Computed values

amorphous SiO2 with 4.1 OH per nm², band of the Si-O stretch of OH bonded to Si (the lower in wavenumber of 2 such; one mode per cell) at the reacting site before the step O-H* + O-SiCl3* → (O)2SiCl2* + HCl (earlier: SiCl4 binds at O-H and loses Cl as HCl), 1.5 nm² cell | rev-vdW-DF2 (remark: one small patch, and a learned potential made the glass) | bond length averaged over the stretching bonds 1.642 Å
the transition state of the gas-phase abstraction Sn(CH3)4 + NH2 → Sn(CH2)(CH3)3 + NH3, doublet path | ωB97X-D3(BJ) | magnitude of the imaginary vibrational frequency 1816 cm⁻¹ | q$_{Hirshfeld}$ (first reactant fragment) 0.06 e | fragment spin population of reactant 1 0.48
MgO (magnesium oxide), Na replacing Mg complexed with the H interstitial ($\mathrm{Na_{Mg}}$–$\mathrm{H_{i}}$), charge 0, Cs symmetry, local vibrational mode: the 2nd highest of 3, a bend or wag of H across its bond to O | PBEsol at r2SCAN's lattice | harmonic vibrational frequency 1187 cm⁻¹
a-InGaO (In:Ga = 3:1), Ga atom (bonded to 4 O; 2.45 Å from the defect) at interstitial H (charge +1; as a hydroxyl; nearest metals Ga at 2.5 Å, In at 2.5 Å, In at 2.6 Å, In at 2.6 Å and In at 3.1 Å) | DFT-r2SCAN (remark: not checked against measurements; a learned potential made the glass; without the cell's charged background, about 0.2 eV higher per unit of positive charge; with the core hole its sign may differ) | ΔE$_B$(Ga 1s, initial state) with respect to the pristine-film Ga average 0.14 eV | initial-state Ga 1s core-level binding energy shift relative to the same atom in the defect-free structure -0.03 eV